Simulation summary

a tetragonal NbAs(103)/hexagonal Mg₃BN₃(101̄0) junction was studied in r2SCAN+rVV10, where its minimum interfacial distance equals 1.98 Å and its interface dipole equals 1.61 eV.